First-principles data

[r2SCAN on HSE06 geometries] zinc-blende InP in F-43m, Pt on In's site, charge +1, spin 1, about Cs symmetry, nucleus: Pt with 4 P at 2.32 to 2.36 Å, part of the defect and with the most spin (remark: transition-metal guests' couplings missed their lab check; the ground state is unsure; the orbital term is left out, and may be large; in a test radical the isotropic part was over 25% off the all-electron value): axial component (A_∥ − A_iso)/2 of the ¹⁹⁵Pt hyperfine tensor = -83.4 MHz